A vanadium atom occupying a silicon lattice site neighboring a scandium atom occupying a silicon lattice site in 4H-SiC (4H polytype, charge -1, spin 1/2, on the quasi-cubic site of Si and the quasi-cubic site of Si, about C1 symmetry, nucleus: Si with 4 C at 1.86 to 1.89 Å, 3.07 Å from the atom with the most spin, mean of 2 alike) was studied in r²SCAN on HSE06 geometries (remark: the isotropic part lacks core polarization), where its ²⁹Si isotropic hyperfine coupling constant equals -30.8 MHz and its axial spin-dipolar term b of the ²⁹Si A-tensor (A∥ = a_iso + 2b) equals -1.70 MHz.